DFT results

- AcAgF$_{4}$ in P4/mmm, tetragonal: DFT (r2SCAN) per-atom electron population of the occupied Ag(4d) states 10, normalized first moment of the occupied Ag 4d projected density of states about the VBM -0.45 eV, per-atom electron population of the occupied Ac(6d) states 0.8, normalized first moment of the occupied Ac 6d projected density of states about the VBM -4.12 eV, per-atom electron population of the occupied Ac(5f) states 0.4, normalized first moment of the occupied Ac 5f projected density of states about the VBM -3.54 eV
- Sr$_{2}$Cu$_{5}$Si$_{3}$ in Ibam, orthorhombic: DFT (r2SCAN) ratio of absorption cross-section to particle volume for a small sphere suspended in water at wavelengths of 400 to 700 nm 29 μm²/μm³, ratio of absorption cross-section to particle volume for a small sphere suspended in water at wavelengths of 700 to 1350 nm 5.3 μm²/μm³
- Cu$_{3}$Mg$_{2}$SbO$_{6}$ in R-3c, rhombohedral: DFT (r2SCAN) mean atomic volume 11.8 Å³/atom
- CsI8MnZn2 in R-3, #148: r2SCAN+U+rVV10 total DOS at the Fermi energy calculated with SOC 0.86 per eV per atom
- CrCoRuSi in F-43m: DFT (r2SCAN) magnetization M 0.75 μB per atom
- NiPtO$_{2}$ in R-3m, rhombohedral: r2SCAN+U per-atom electron population of the occupied Ni(3d) states 8.1, centre of gravity of the occupied Ni 3d states with respect to the Fermi energy -3.40 eV, per-atom electron population of the occupied Pt(5d) states 8.4, centre of gravity of the occupied Pt 5d states with respect to the Fermi energy -3.11 eV, per-atom electron population of the occupied O(2p) states 5.0, centre of gravity of the occupied O 2p states with respect to the Fermi energy -4.62 eV
- MgPt$_{6}$Zn$_{8}$ in R-3, rhombohedral: DFT (r2SCAN) colour parameter L* 81, colour parameter a* 6, yellowness (b*) 1, chroma (C*$_{ab}$) 6
- LiPaSe$_{3}$ in C2/c, monoclinic: r2SCAN+rVV10 nearest-neighbour Li–Se distance 2.69 Å, nearest-neighbour Pa–Se distance 2.72 Å
- KTl$_{3}$Be$_{2}$F$_{8}$ in P-3m1, trigonal: DFT (r2SCAN) mean atomic volume 16.5 Å³/atom
- Hf$_{2}$ZrO in Pnna, orthorhombic: DFT (r2SCAN) ratio of absorption cross-section to particle volume for a small sphere suspended in water at wavelengths of 400 to 700 nm 14 μm²/μm³, ratio of absorption cross-section to particle volume for a small sphere suspended in water at wavelengths of 700 to 1350 nm 4.6 μm²/μm³
- SmHS in P-6m2, hexagonal: DFT (r2SCAN) magnitude of the S quadrupole coupling constant 2.29 MHz, maximum sulfur nuclear quadrupole resonance (NQR) frequency 1.14 MHz
- LiTiP2O7 in P21: r2SCAN+U bulk modulus B$_{0}$ 68 GPa
- Na$_{3}$Cd$_{2}$PdO$_{6}$ in C2/m, monoclinic: DFT (r2SCAN) nearest-neighbour Pd–O distance 2.01 Å, nearest-neighbour Cd–O distance 2.29 Å, nearest-neighbour Na–O distance 2.32 Å
- Heusler Ru$_{2}$MnSi in Fm-3m, cubic: DFT (r2SCAN) reflectivity (450 nm) 51 %, reflectivity (550 nm) 51 %, reflectivity (633 nm) 53 %, reflectivity (650 nm) 53 %
- Tl$_{2}$CaIrO$_{6}$ in P2$_{1}$/c, monoclinic: DFT (r2SCAN) mean atomic volume 13.2 Å³/atom
- Tl3YCl6 in C2: r2SCAN+rVV10 m$_{e}$* 0.84 m_0